{"formula": "tetragonal Mn3Co", "sg": "P4/mmm", "xc": "SevenNet-l3i5 (machine-learned potential)", "remark": "doubtful: it relaxed to a cell whose proportions differ from the given one's by over 8%", "stiffness matrix element C11 [GPa]": 272.0, "stiffness matrix element C12 [GPa]": 319.0, "stiffness matrix element C13 [GPa]": 257.6, "stiffness matrix element C33 [GPa]": 435.5, "stiffness matrix element C44 [GPa]": 160.2}
{"formula": "orthorhombic AgSbS2", "sg": "Pnma", "case": "phosphorus atom occupying an antimony lattice site, 1/8 substitution", "xc": "r2SCAN meta-GGA", "lattice parameter along the a axis [Å]": 6.254, "cell parameter along the b axis [Å]": 3.860, "cell length c [Å]": 15.65, "mean distance between the dopant and its 3 nearest neighbours [Å]": 2.152, "change in cell volume per atom [%]": -1.235}
{"formula": "PbAl2TiO6", "sg": "C2/c", "xc": "GGA-PBEsol", "hole effective mass (harmonic mean over directions) [mₑ]": 1.439}
{"formula": "orthorhombic Ta3W3Mo2", "sg": "Amm2", "case": "scandium atom occupying a tantalum lattice site (next to 2 Mo, 2 Ta and 4 W), 1/12 substitution", "xc": "GGA-PBEsol", "density of electronic states g(E) within roughly 0.4 eV on either side of the Fermi level [states/eV per atom]": 0.652}
{"formula": "trigonal Cd6Zn2SSe7", "sg": "P3m1", "case": "neutral zinc-on-cadmium antisite defect (site 3 of 6), supercell size: 48 atoms, reference: pure elements", "xc": "r2SCAN+D3(BJ)-ATM", "remark": "doubtful: it includes the strain energy of another functional's geometry", "energy of formation [eV]": -0.11}
{"formula": "hexagonal Ta4GaC3", "sg": "P6_3/mmc", "xc": "GGA-PBEsol", "ΔHf [eV per atom]": -0.67}
{"formula": "hexagonal BaPt4In6", "sg": "P-6m2", "case": "neutral indium vacancy defect (11-fold site), 33 atoms/cell", "xc": "HSE03", "density of electronic states g(E) within roughly 0.4 eV on either side of the Fermi level [states/eV per atom]": 0.343}
{"formula": "triclinic PbCd2Hg2Se5", "sg": "P1", "case": "neutral mercury-on-selenium antisite defect (next to 3 Cd and 1 Hg), 30 atoms/cell", "xc": "HSE06 hybrid DFT", "calculated largest Eg near the Fermi energy [eV]": 1.371, "calculated highest occupied to lowest unoccupied eigenvalue gap [eV]": 1.371}